crystal & system & theory & remark & EIS − E(site⁰) − E(HF, gas) [eV] & EFS − E(site⁰) − E(HF, gas) [eV] \\
\hline
regular bond between Si and O near the interface of nitrided SiO2/Si(001) & 0.9 Å into the amorphous SiO2 from interface 1, total charge 0, reaction: among the atoms of Si-O + HF, a step that breaks F-H and forms Si-F and O-H & HSE06 & one path at one site in one model; not checked against measurements & -0.14 & 0.95 \\